compound	symmetry	theory	density [g/cm³]	mean distance to the nearest neighbour [Å]	lattice constant a [Å]	lattice constant b [Å]	lattice constant c [Å]	mean distance from the Ti site to its 10 nearest neighbours [Å]
VTi2Si6	Fmmm	PBE	4.187	2.603	4.525	8.126	13.60	2.663